[optB88-vdW//rev-vdW-DF2] Ir(CH2CHCH2)3(ads) → Ir(CH2CHCH2)2(CH2CHCH)(ads) + H(ads) on Ir(111) at a CH2CHCH2 precoverage of 1.9 nm⁻², 1.61 nm² cell (remark: the same calculation in rev-vdW-DF2 missed its lab check on clean surfaces' barriers): intrinsic activation energy of the surface step, from the adsorbed reactant = 0.78 eV
[r2SCAN+rVV10//rev-vdW-DF2] dissociation of adsorbed AlClF into adsorbed AlCl and F on the Al/Ru-terminated RuAl(110) surface (remark: the same calculation in rev-vdW-DF2 missed its lab check; the slab's lower magnetic state isn't used; the top lies below the separated reactants or products): intrinsic activation energy of the surface step, from the adsorbed reactant = 0.59 eV
[r2SCAN+rVV10//rev-vdW-DF2] H transfer from adsorbed SiHI to the Mo/Si-terminated tetragonal MoSi2(110) surface to give SiI* and H* (remark: the same calculation in rev-vdW-DF2 missed its lab check; only an estimate, as no saddle converged; further bonds break past the saddle): intrinsic activation energy of the surface step, from the adsorbed reactant = 0.04 eV
[optB88-vdW//rev-vdW-DF2] SiH4* → SiH3* + H* on acac-precovered Ru(10-15) (1.8 acac/nm²), 1.69 nm² cell, acac: acetylacetonate (remark: the same calculation in rev-vdW-DF2 missed its lab check on clean surfaces' barriers; an adsorbed state may be short-lived; it may split as it lands): intrinsic activation energy of the surface step, from the adsorbed reactant = 0.00 eV
[optB88-vdW//rev-vdW-DF2] the reaction CH3CH2CHCH2* → CH3CHCHCH2* + H* on Rh(100) (remark: the same calculation in rev-vdW-DF2 missed its lab check): intrinsic activation energy of the surface step, from the adsorbed reactant = 0.24 eV, TS energy vs. gas-phase reactant = -1.28 eV
[RPBE//rev-vdW-DF2] H2_ad → 2 H_ad on Mo(110) with a preadsorbed I layer of 6.2 atoms nm⁻², 1.12 nm² cell (remark: the reactant is unbound in this method, so this means little): intrinsic activation energy of the surface step, from the adsorbed reactant = 0.08 eV
[r2SCAN+rVV10//rev-vdW-DF2] dissociation of adsorbed C2H2 into CHC* and H* on Al-terminated NiAl(100) (remark: the same calculation in rev-vdW-DF2 missed its lab check): intrinsic activation energy of the surface step, from the adsorbed reactant = 1.30 eV, TS energy vs. gas-phase reactant = -1.90 eV
[optB88-vdW//rev-vdW-DF2] reaction Ta(NH3)Cp(CO)* → Ta(NH2)Cp(CO)* + H* on N-terminated ε-TaN(10-11) (remark: the same calculation in rev-vdW-DF2 missed its lab check; the barrier may be too low, as DFT didn't follow the whole path): intrinsic activation energy of the surface step, from the adsorbed reactant = 1.01 eV